transition-state theory on RPBE with PBEsol's prefactor predicts that a single N adatom on the W(211) surface (remark: the same calculation in r2SCAN+rVV10 missed its lab check on barriers) has a rate per path of hopping in the easiest direction (25 °C) of 0.054 s⁻¹, a rate per path of hopping in the easiest direction (100 °C) of 39 s⁻¹, a rate per path of hopping in the easiest direction (250 °C) of 73000 s⁻¹ and a rate per path of hopping in the easiest direction (400 °C) of 4.8e+06 s⁻¹.

ωB97M-V/SMD//B3LYP-D4 gives Mo–O bond cleavage in MoO$_2$(OH)-OMoO$_2$OH (a cluster model of MoO$_3$) by H$_3$PO$_4$ in aqueous solution (3 added explicit waters, c(etchant) = 1 mol/L, via initial addition of the new group to the metal) (remark: this method missed its lab check; includes the metal's uptake of water; the metal may hold too few waters; forms with a further bridge, which can be much lower, were left out) a Gibbs energy of the first transition state relative to the separated reactants (Mo-O forms and H transfer, 25 °C) of 19.8 kJ/mol, a Gibbs energy of the intermediate relative to the separated reactants (with the bond whole and a new group other than water on the metal, 25 °C) of -14.3 kJ/mol, a Gibbs energy of the second transition state relative to the separated reactants (Mo-O breaks, 25 °C) of 21.4 kJ/mol and a Gibbs energy of the product complex relative to the separated reactants (25 °C) of -1.7 kJ/mol.

ωB97M-V/SMD//B3LYP-D4 predicts that the aqueous cleavage of the Si-N bond of SiF3-NHBH2 (a cluster model of SiBN) by water (helped by H3PO4) (3 further explicit waters, etchant at 1 mol/L, associative path) (remark: this method missed its lab check) has a Gibbs energy of the fourth transition state relative to the separated reactants (Si-N breaks, 25 °C) of 26.7 kJ/mol and a Gibbs energy of the product complex relative to the separated reactants (25 °C) of -20.8 kJ/mol.

LDA + Landauer transport gives Ni at the Σ9 (114)[1$\bar{1}$0] symmetric tilt boundary in face-centred cubic Rh (dopant on Rh site, 0.82 dopant atoms/nm²) (remark: the same calculation in r2SCAN missed its lab check on pure metals' clean boundaries; what a magnetic solute adds depends strongly on the functional; the functionals differ on the solute's moment; may not be converged; its magnetic state is unsure) a specific resistance of one spin channel alone (spin up) of 0.835 fΩ m² and a specific resistance of one spin channel alone (spin down) of 0.835 fΩ m².

PBEsol ΔSCF on HSE06 geometries predicts that a Ga atom (bonded to 2 O at 1.78 to 2.04 Å and 2 N at 1.91 to 1.92 Å; 2.0 Å from the defect's centre; 0.7 Å into the GaN from the interface at the Ga face (0001) of GaN) at an N vacancy (charge 0; spin moment 1 μB; 1.3 Å into the GaN from the interface at the Ga face (0001) of GaN) in a stack of SiO$_2$/GaN (polar faces) (remark: atoms' shifts narrowly missed their lab check; one small model of the interface; atoms move off their sites) has an initial-state part of the Ga 2p shift (relative to the same atom without the defect) of 0.29 eV and a final-state (screening) part of the Ga 2p shift (relative to the same atom without the defect) of 0.04 eV.

G0W0@ωB97X-D3(BJ)//ωB97X-D3(BJ) predicts that gaseous Cu(nacnac)(N2) (name: (N,N'-dimethyl-2,4-pentanediiminato)(dinitrogen)copper) (remark: not checked against measurements) has a binding energy of occupied level 19 (counted from the highest, with levels of like energy grouped) of 15.9 eV, a binding energy of occupied level 20 (counted from the highest, with levels of like energy grouped) of 16.2 eV, a binding energy of occupied level 21 (counted from the highest, with levels of like energy grouped) of 16.7 eV, a binding energy of occupied level 22 (counted from the highest, with levels of like energy grouped) of 16.8 eV, a binding energy of occupied level 23 (counted from the highest, with levels of like energy grouped) of 18.0 eV and a binding energy of occupied level 24 (counted from the highest, with levels of like energy grouped) of 20.0 eV.

r2SCAN+rVV10 gives the etch step (*Ge)(*GeH)GeCl2 + Cl(g) → Ge-Cl-Ge, with the radical bridging the two atoms whose bond has parted (Cl• breaking the Ge-Ge chain bond; once the site has reacted with 1 HCl) on Ge(110) terminated with one H per outermost Ge atom (1.36 nm² slab cell) (remark: other bonds change too; without the halogen atom's spin-orbit coupling) a zero-point correction to the reaction energy (from the separated reactants to the product) of 0.01 eV.

DFT (r2SCAN) gives an O atom (bonded to 4 In; 2.94 Å from the defect) at an O vacancy (charge 0; the missing O was bonded to 4 In; nearest metals In at 1.7 Å, In at 2.2 Å, In at 2.4 Å, In at 2.8 Å and In at 3.3 Å) in a-In-Ga-O (cation ratio In:Ga = 3:1) (remark: such values missed their lab check; a learned potential made the glass; it may ionize in a larger cell) a quadrupole coupling C_Q of ¹⁷O of 2.19 MHz and a field-gradient asymmetry η of 0.19.

DFT (r2SCAN) gives orthorhombic IrSi [Pnma] (structure type MnP, b < a < c, shear plane (101), shear direction [010], all other σ$_{ij}$ = 0) a distance between the Ir-Si neighbours that the load stretches most (at 0% shear strain) of 2.554 Å, a distance between the Ir-Si neighbours that the load stretches most (at 1.4% shear strain) of 2.575 Å, a distance between the Ir-Si neighbours that the load stretches most (at 3.5% shear strain) of 2.613 Å, a distance between the Ir-Si neighbours that the load stretches most (at 7% shear strain) of 2.698 Å, a distance between the Ir-Si neighbours that the load stretches most (at 10.5% shear strain) of 2.829 Å and a distance between the Ir-Si neighbours that the load stretches most (at 14% shear strain) of 2.991 Å.

ωB97X-D3(BJ) predicts that the gas-phase protolysis Pt(CH3)3Cp + HI → Pt(CH3)2CpI + CH4 has a Pt-I distance (new bond in the first product) of 2.58 Å, a Pt-I Mayer bond order (new bond in the first product) of 0.82, a Hirshfeld charge on the Pt in the first product of 0.45 e, a H-C distance (new bond in the second product) of 1.10 Å and a H-C Mayer bond order (new bond in the second product) of 1.00.

r2SCAN molecular dynamics gives one impact of a neutral 25 eV Ar atom on unpassivated a-Al$_2$O$_3$ (normally incident, offset 0.1 Å from the centre of the widest interatomic gap at the top, straight-line path 0.60 Å from the O 1.6 Å below the top and 1.78 Å from the Al 1.7 Å below the top, T$_s$ = 0 K) (remark: one trajectory, not a mean; a learned potential made the glass) a greatest depth of the Ar (below the host's highest atom, negative above it) of 1.70 Å, a closest approach of the projectile to any Al atom of 2.12 Å and a closest approach of the projectile to any O atom of 1.69 Å.

ωB97M-V/SMD//B3LYP-D4 predicts that the aqueous reaction HCl + GeF2(OH)(OSiH3) → SiH3(OH) + GeF2Cl(OH) (undissociated molecules at 1 mol/L in pure water, no explicit solvent) (remark: checked against only a few measurements) has a Gibbs energy of reaction at 25 °C of -21.9 kJ/mol and an electronic energy of reaction of -21.3 kJ/mol.

ωB97M-V/SMD//B3LYP-D4 with no outer waters gives aqueous [Co(C5H7O2)(OH)(H2O)3]⁺ (octahedral, singlet, ligand bound by 2 carbonyl O; ligand, in any protonation state: acetylacetonate) an intrinsic atomic orbital charge on Co of 1.45 e, an intrinsic atomic orbital charge on the acetylacetonate ligand of -0.38 e, an intrinsic atomic orbital charge on the hydroxide ligand of -0.56 e, a mean intrinsic atomic orbital charge per water ligand of 0.16 e and an intrinsic atomic orbital charge on the most positive H of 0.443 e.

r2SCAN+rVV10 predicts that MeOH adsorbed on bare NiO(100) (coverage 0.73 per nm², intact) (remark: not checked against measurements; no Hubbard U) has an adsorption energy (negative if bound) of -0.87 eV.

DFT (r2SCAN) gives a complex of a P dopant on a N site and a missing Ga atom in GaN (charge -3, Cs symmetry, atom: the defect's P, with 3 Ga as neighbours) an on-site force constant (stiffest axis, with all other atoms held) of 17.9 eV/Å², an on-site force constant (middle axis, with all other atoms held) of 17.0 eV/Å² and an on-site force constant (softest axis, with all other atoms held) of 12.1 eV/Å².

DD-PBE0 on HSE06 geometries gives Hf on Mg's site in MgO [Fm-3m] (charge 0, spin 1, about C2h symmetry, nucleus: O with 6 Mg at 2.07 to 2.11 Å, 4.74 Å from the atom with the most spin, mean of 4 alike) an isotropic ¹⁷O hyperfine coupling a of -2.48 MHz, an axial ¹⁷O hyperfine coupling b (A∥ = a + 2b) of -0.15 MHz, a quadrupole coupling eQVzz/h of ¹⁷O of 0.41 MHz and a net spin on the atom (in its Voronoi cell) of 0.002 electrons.

ωB97M-V//ωB97X-D3(BJ) gives the reactant complex of the gas-phase ligand exchange GeH3Cl + AlH3 → GeH4 + AlH2Cl (singlet) (remark: not checked against measurements) an enthalpy at 298 K relative to the separated reactants of -41.8 kJ/mol.

transition-state theory with Eckart tunneling on CCSD(T)//ωB97X-D3(BJ) gives the gas-phase reaction MoCl$_3$F$_3$ + HCl → MoCl$_4$F$_2$ + HF (remark: the same calculation in ωB97M-V missed its lab check on rates; its basis overbinds saddles with such heavy atoms, so the barrier is probably too low) a log10 of the rate constant in cm³ molecule⁻¹ s⁻¹ (100 °C, high-pressure limit) of -25.2, a log10 of the rate constant in cm³ molecule⁻¹ s⁻¹ (200 °C, high-pressure limit) of -22.8, a log10 of the rate constant in cm³ molecule⁻¹ s⁻¹ (300 °C, high-pressure limit) of -21.1 and a log10 of the rate constant in cm³ molecule⁻¹ s⁻¹ (400 °C, high-pressure limit) of -20.0.

harmonic transition-state theory on r2SCAN+rVV10//rev-vdW-DF2 predicts that the reaction Cu(acac)2* → Cu(CH3C(O)CHC(CH2)O)(acac)* + H* on Al/Cu-terminated η2-CuAl(001) (axes b < c < a) (acac: acetylacetonate) (remark: the same calculation in rev-vdW-DF2 missed its lab check on barriers; it probably has a faster way to split) has a log10 of the forward rate constant in s⁻¹ (200 °C) of 3.5, a log10 of the forward rate constant in s⁻¹ (300 °C) of 4.8, a log10 of the forward rate constant in s⁻¹ (400 °C) of 5.8, a log10 of the backward rate constant in s⁻¹ (300 °C, per site at unit coverages) of -0.7 and a log10 of the reaction probability per collision from the gas (300 °C) of 0.0.

HSE06 ΔSCF predicts that a Si atom (bonded to 1 F at 1.61 Å and 3 Si at 2.36 to 2.44 Å; bonded to the added F; 1.1 Å into the Si from the interface) at a Si dangling bond (backed by three Si) with added F (charge 0; 0.3 Å into the Si from the interface) in a stack of Si2N2O on Si(001) (remark: atoms' shifts narrowly missed their lab check; one small model of the interface; the frozen core made Si's shifts 12% too large in test molecules) has a core-level Si 2p binding-energy shift (relative to the mean line inside the Si without the defect) of 1.24 eV.

harmonic transition-state theory on rev-vdW-DF2 gives the reaction Si2Cl6* → 2 SiCl3* on Si-terminated PtSi(011) (axes b < a < c) precovered with 3.8 CH3 per nm² (slab cell with a surface area of 1.58 nm²) (remark: this method missed its lab check on clean surfaces' barriers; the path may rise further; only an estimate, as no saddle converged; may be too fast, as any rise to the separated fragments isn't counted; further bonds break past the saddle) a log10 of the forward rate constant in s⁻¹ (200 °C) of 6.6, a log10 of the forward rate constant in s⁻¹ (300 °C) of 7.5, a log10 of the forward rate constant in s⁻¹ (400 °C) of 8.1 and a log10 of the reaction probability per collision from the gas (300 °C, if the layer doesn't block it) of -4.7.

r2SCAN+rVV10//rev-vdW-DF2 gives the reaction Mo(N(CH3)2)4(g) + NH3(g) → MoN(s) + 4 CH3NCH2(g) + 7/2 H2(g) (remark: this method missed its lab check, putting depositions too far uphill) an electronic reaction energy of 3.54 eV, a reaction free energy with each gas at 1 bar (200 °C) of -1.06 eV, a reaction free energy with each gas at 1 bar (300 °C) of -1.82 eV and a reaction free energy with each gas at 1 bar (400 °C) of -2.58 eV.

DFT (PBEsol) predicts that diffusion of interstitial S in α-quartz GeO$_2$ [P3$_1$21] (path: the lowest for long-range travel, charge +2) (remark: a rival form or path lies close; not checked against measurements) has a lowest principal value of the saddle's elastic dipole less the ground state's orientation average (positive if it expands the crystal) of -6.7 eV, a middle principal value of the saddle's elastic dipole less the ground state's orientation average (positive if it expands the crystal) of -2.4 eV and a highest principal value of the saddle's elastic dipole less the ground state's orientation average (positive if it expands the crystal) of 4.5 eV.

r2SCAN+rVV10 predicts that the band of the O-H stretch of hydrogen-bonded OH bonded to In and Zn (one mode per cell) at the reacting site before the step O-H* + O-SiH2(NHtBu)* → (O)2SiH2* + tBuNH2 (earlier: SiH2(NHtBu)2 binds at O-H and loses NHtBu as tBuNH2) on amorphous InGaZnO$_4$ with 6.9 OH/nm² (1.2 nm² per periodic cell) (remark: one small patch, and a learned potential made the glass) has a mean length of the stretching bonds of 0.970 Å, a Cartesian force constant between the bond's two atoms (along the bond) of 46.3 eV/Å² and a hydrogen-bond length from H to O of 2.07 Å.

RPBE//rev-vdW-DF2 predicts that the AlCl3* → AlCl2* + Cl* step on Al/Sc-terminated Al3Sc(111) carrying 2.5 preadsorbed N,N'-dimethylacetamidinate (Me-amd) ligands per nm² (2.03 nm² cell, Me-amd: N,N'-dimethylacetamidinate) (remark: the saddle has no imaginary mode on a rigid slab; the layer rearranges into a higher form than its reference, and a lower one may exist; the clean surface's cell may differ in width; the top lies below the separated reactants or products) has an energy of the transition state less that on the clean surface, both relative to the gas of 0.57 eV.

LDA on r2SCAN+rVV10 geometries gives a free-standing HfO$_2$ slab (parent phase: tetragonal P42/nmc, orientation: (112), cation layers: 8) (indexing cell 3.6 Å × 3.6 Å × 5.2 Å, NH$_3$ uptake of 1 per 36 Å² per side) (remark: not checked against measurements; it may have no barrier to the lower form; sensitive to the arrangement of H; only metastable) a magnitude of the difference between its faces' vacuum levels of 0.09 eV.

HSE06-D3(BJ)//r2SCAN+rVV10 gives the etch step HF(g) → F (on 1 Ga) + H (on 1 O) (HF splitting its H-F bond, starting over Ga and O) on hydroxylated β-Ga2O3(010), with 5.8 terminal OH and 5.8 bridging OH per nm² (1.37 nm² cell) a theoretical gap of the thin slab with its surface states (before the step) of 4.62 eV, a highest occupied level of the slab (before the step, relative to vacuum) of -7.80 eV, a lowest unoccupied level of the slab (before the step, relative to vacuum) of -3.17 eV, a theoretical gap of the thin slab with its surface states (at the transition state) of 4.64 eV and a theoretical gap of the thin slab with its surface states (with the products adsorbed) of 4.66 eV.

HSE06+D3(BJ) predicts that an O vacancy with 2 La in place of 2 Hf beside it near the interface of amorphous HfO2 on monolayer WS2 (at a depth of 1.1 Å in amorphous HfO$_2$ from interface 1) (remark: one site in one model) has a net spin moment (charge state +1) of 1 μB and a largest Hirshfeld spin of one atom, on O (charge state +1) of 0.46 μB.

LDA on r2SCAN+rVV10 geometries predicts that tetragonal (P4mm) BaTiO$_3$(001) sandwiched between short-circuited Pt(001) electrodes (N = 17 cation planes, BaO-terminated, fcc Pt with the film's in-plane lattice constant, sharp-interface single-domain model, Pb on all terminal cation sites of the top interface, P oriented from the top interface toward the bottom) (remark: not checked against measurements) has an out-of-plane electric field in the film (negative if it opposes the polarization) of 0.7 MV/cm.

DFT (r2SCAN) gives 3C-SiC:Ti (F-43m, 1.56% of Si sites, [Ti] = 7.6×10²⁰ cm⁻³) (neutral dopants in a periodic supercell, undoped r2SCAN lattice parameters, without SOC) (remark: not checked against measurements) a band velocity relative to the undoped band's (corrected for the array's band folding, conduction band, at the level that one electron per dopant would reach) of 0.94, a spectral weight kept by the unfolded band (conduction band, at the level that one electron per dopant would reach) of 93 %, a share of the band on Ti (conduction band, at the level that one electron per dopant would reach) of 7.2 % and a share of the band on the replaced atom before doping (conduction band, at the level that one electron per dopant would reach) of 1.1 %.

transition-state theory on r2SCAN+rVV10 gives an isolated gold adatom on the (110) surface of copper subjected to 1.5% tensile biaxial strain (remark: not checked against measurements) a rate per path of hopping in the easiest direction (25 °C) of 290000 s⁻¹, a rate per path of hopping in the easiest direction (100 °C) of 6.5e+06 s⁻¹, a rate per path of hopping in the easiest direction (250 °C) of 2.2e+08 s⁻¹ and a rate per path of hopping in the easiest direction (400 °C) of 1.6e+09 s⁻¹.

r2SCAN+rVV10 on rev-vdW-DF2 geometries predicts that an ordered monolayer of the carboxylic acid C19H38O2 (R-COOH → RCOO* + ½ H2, R = octadecyl) on bare (100) surface of TiN (molecules packed at 3.74 per nm², 1 to a cell) (remark: not checked against measurements) has a reaction energy per molecule (from the uncoated surface and the gas, negative if favourable) of -4.00 eV and a work function of the uncoated surface of 2.80 eV.